DFT results

- rhombohedral Pt3GaB (space group R32, no. 155): phonons alone in r2SCAN, at 300 K mean free path of electrons at 300 K in r2SCAN 5.3 nm
- zincblende cadmium telluride (space group F-43m, no. 216): Boltzmann equation in r2SCAN+rVV10 share of the lattice thermal conductivity that is tunnelling between modes at 300 K by the Boltzmann equation in r2SCAN 2.00 %, ratio of the best direction's lattice thermal conductivity to the worst's at 300 K by the Boltzmann equation in r2SCAN 1.00, lattice thermal conductivity in its worst direction at 300 K by the Boltzmann equation in r2SCAN 5.51 W/(m K), mean width of the phonons, as a share of their frequency, at 300 K by the Boltzmann equation in r2SCAN 2.70 %, mean lattice thermal conductivity at 300 K by the Boltzmann equation in r2SCAN 5.51 W/(m K); vs experiment: thermal conductivity = 6.3 W/(m K) (cubic, 300 K)
- ilmenite-type ZnTiO3 (space group R-3): r2SCAN+U density 5.18 g/cm³, energy above competing phases 11 meV/atom; vs experiment: density = 5.12 g/cm³ (298 K)
- tetragonal HfNi2Al5 (space group I4/mmm, no. 139): the Boltzmann equation for a metal (r2SCAN, scaled by Ziman's formula, with PBEsol's spin-orbit correction) phonon-limited resistivity at 77 K by Ziman's formula in r2SCAN, with any correction for spin-orbit coupling 1.57 μΩ cm
- rhombohedral Sc3MnNi8 (space group R3m, no. 160): PBEsol phonon-limited resistivity at 300 K along the best direction 30.97 μΩ cm
- chalcopyrite zinc germanium phosphide (space group I-42d, no. 122): a thermal average over PBEsol's bands (fitted to HSE06's, with spin-orbit coupling) holes' conductivity mass on HSE06's bands 0.440 mₑ
- FeGa2Se4 (space group P-3m1): r2SCAN+rVV10 computed band gap 0.4 eV
- GaSiO3 (space group P-31m), wavelength: 248: HSE06 with independent particles, at 248 nm refractive index at 248 nm, if that lies below the direct gap, on HSE06's bands 1.93, birefringence at 248 nm, if that lies below the direct gap, on HSE06's bands 0.096